compound & symmetry & system & functional & remark & result \\
\hline
an extra Co atom in amorphous Hf2Si2O5N2 & - & Fermi level at mid-gap & r2SCAN+rVV10 on r2SCAN geometries & not checked against measurements; a learned potential made the glass & thermodynamically stable charge state 2 e \\
interstitial Rh in amorphous Zr$_2$Al$_2$O$_7$ & - & Fermi level at mid-gap & PBEsol on r2SCAN geometries & not checked against measurements; a learned potential made the glass & thermodynamically stable charge state 1 e \\
silicon carbide (SiC) & No. 186 & N dopant on the C sublattice at the Si core of the 90° Shockley partial on the basal plane, 4H polytype, Burgers vector 1/3⟨1-100⟩, line along ⟨11-20⟩, glide plane (0001), core structure: glide set, with the single-period reconstruction, one defect per 12.3 Å of line & HSE06 on r2SCAN geometries & not checked against measurements & lowest-formation-energy charge state in the dislocation core, E$_F$ at midgap 1 e; most stable charge state in the bulk with the Fermi level at mid-gap 1 e; charge transition level ε(+1/0) at the dislocation core, relative to the bulk VBM 2.10 eV \\
interstitial Ag in amorphous GeSe$_2$ & - & Fermi level at mid-gap & r²SCAN & not checked against measurements; a learned potential made the glass; no lower charge was tried; the guest binds to a flaw of the glass in some cells & thermodynamically stable charge state -1 e \\
Si & Fd-3m & Hf on Si's site at the Frank partial of interstitial type, Burgers vector 1/3⟨111⟩, line along ⟨110⟩, fault plane (111), core structure: 5/7 ring, with every atom fourfold, one defect per 15.4 Å of line & HSE06 on r2SCAN geometries & not checked against measurements & lowest-formation-energy charge state in the dislocation core, E$_F$ at midgap 0.00 e; most stable charge state in the bulk with the Fermi level at mid-gap 0.00 e; charge transition level ε(+1/0) at the dislocation core, relative to the bulk VBM 0.26 eV \\
indium phosphide (InP) & No. 216 & germanium on the phosphorus sublattice at the P-core 90° Shockley partial dislocation, Burgers vector 1/6⟨112⟩, line along ⟨110⟩, glide plane (111), core structure: glide set, with the double-period reconstruction, one defect per 16.7 Å of line & HSE06 on r2SCAN geometries & not checked against measurements & lowest-formation-energy charge state in the dislocation core, E$_F$ at midgap -1 e; most stable charge state in the bulk with the Fermi level at mid-gap -1 e; charge transition level ε(0/-1) in the bulk, relative to the VBM 0.22 eV \\
an extra Fe atom in amorphous Al2O3 & - & Fermi level at mid-gap & HSE06 on r2SCAN geometries & not checked against measurements; a learned potential made the glass & thermodynamically stable charge state 2 e \\
cadmium telluride (CdTe) & No. 216 & Na on Cd's site at the Cd core of the Frank partial of interstitial type, Burgers vector 1/3⟨111⟩, line along ⟨110⟩, fault plane (111), lowest core structure found, one defect per 18.5 Å of line & HSE06 on r2SCAN geometries & not checked against measurements & lowest-formation-energy charge state in the dislocation core, E$_F$ − E$_V$ = 65% of E$_g$ 1 e; lowest-formation-energy charge state in the bulk crystal, E$_F$ − E$_V$ = 65% of E$_g$ -1 e \\